DFT results

mBEEF gives the (110) surface plane of In₂AlP₃ (indium aluminum phosphide) [No. 36] (11.9 Å film) a calculated bandgap energy of 2.1 eV.